Computed values

Q: What does DFT (PBE) give for HfZrN2 [#187] (+2.4% biaxial strain in the (0001) plane)?
A: The volume is 12.4 Å³ per atom.